Computed values

With MS-B86bl, we obtain for the (100) face of monoclinic CdC4N2H4Cl2 [C2/m, #12] (film thickness 11.5 Å) an EA of 3.70 eV. With r²SCAN, we obtain for monoclinic PdPtAs4 [P2_1/c, #14] a cell volume per atom of 18.2 Å^3/atom. With r2SCAN+rVV10, we obtain for a neutral selenium-on-tellurium antisite (Se_{Te}) (site 4 of 4) in trigonal TaWSe2Te2 [P3m1, #156] (supercell size: 36 atoms, reference: pure elements) a formation energy of -0.73 eV. Calculations on the (100) face of tetragonal CaZn2Si2 [I4/mmm, #139] (film thickness 6.3 Å) with GGA-PBEsol yield a DOS near EF (about ±0.2 eV) of 0.460 states/eV per atom.